First-principles data

formula & space group & case & method & remark & result & lab value \\
\hline
Hf$_5$C$_2$N$_3$ & R$\bar{3}$m, #166 & - & PBEsol & - & N(E) within ~0.2 eV of E$_F$ 0.222 states/eV per atom & - \\
Cd$_2$GeSiO$_6$ & R3, #146 & - & PBE & - & electron effective mass m* 0.22 m₀ & - \\
tetragonal Ga2NaTe4Tl & I422, No. 97 & - & r2SCAN & - & G$_{Hill}$ 14.20 GPa; polycrystalline Young's modulus (Hill) 35.81 GPa; maximum zone-centre vibrational frequency of the computational cell 229.3 1/cm; mixing energy relative to TlGaTe$_2$ and NaGaTe$_2$ in the I4/mcm structure -1.326 meV atom⁻¹; Hill-averaged Poisson ratio 0.261; longitudinal wave velocity of the polycrystalline aggregate 2.701 km s⁻¹ & - \\
W$_2$Mo & Cmme, #67 & - & PBE & - & N(E) within ~0.2 eV of E$_F$ 0.521 states/eV per atom & - \\
RbO$_3$I & R3m, #160 & - & PBEsol & - & static dielectric constant ε$_0$ 9 & - \\
Pd$_2$PtCo$_3$O$_6$ & C2/m, #12 & (100) surface, 6.3 Å thick film & PET-MAD-S 1.6 (machine-learned potential) & - & specific surface energy 2.7 J/m^2 & - \\
titanium dioxide & P6$_2$22, #180 & (11$\bar{2}$0) surface, 12.4 Å thick film & Buckingham (force field) & - & specific surface energy 0.9 J/m^2 & TiO2 (rutile, P42/mnm): mean surface energy = 2.2 J/m² (calorimetry) \\
vanadium dioxide & - & thin film exposing the (100) face, thickness ≈ 9 Å, S substituted for the outermost O & PBE+U & - & electron work function 6.1 eV & - \\
BiSbSe$_3$ & R3m, #160 & freestanding sheet, 2 ML & HSE06 & doubtful & IP 5.7 eV & - \\
B20 cobalt monosilicide & P2$_1$3, #198 & neutral vacancy on the Co sublattice, in the silicon-rich limit, using a cell of 32 atoms & r2SCAN & - & defect formation energy 0.3 eV & - \\
Cd$_2$SbPS$_6$ & Cm, #8 & freestanding sheet, 1-layer & PBE+D3 & - & directionally averaged hole effective mass (harmonic mean) 0.607 m₀ & - \\
Si2CGe & P3m1 & (11-20) surface, 3.4 Å film & PBE & doubtful: it includes the strain energy of another functional's geometry & specific surface energy 0.4 J/m^2 & - \\
Mg$_4$ZnCdO$_6$ & C2/m, #12 & - & PBEsol & - & ρ$_{calc}$ 5.084 g/cm³; mean distance to the closest neighbouring atom 2.077 Å; unit-cell edge length a 5.281 Å; b-axis lattice constant 9.213 Å; lattice constant c 5.277 Å; lattice angle β of the conventional cell 109.3 ° & - \\
SiSn & P-6m2 & - & PBE & - & average volume per atom 28 Å3/atom & - \\
Fe$_2$RhCo & P4/mmm, #123 & (110) surface, 8.2 Å thick film & PW91 & - & N(E) within ~0.2 eV of E$_F$ 0.690 states/eV per atom; spin polarization around the Fermi energy -55.56 %; highest spin magnetic moment among all atomic sites 3.078 μ_B & - \\
SiC & Imm2 & - & PBEsol+D3(BJ) & - & theoretical largest E$_g$ near the Fermi energy 0.317 eV; theoretical energy separation between the highest filled and lowest empty states 0.317 eV & SiC (phase not stated): band gap = 3.3 eV \\